First-principles data

[r²SCAN+D3(BJ)] GaSBr [Pmn21], Al substituting for Ga, 1 in 8: substitution energy = -1.10 eV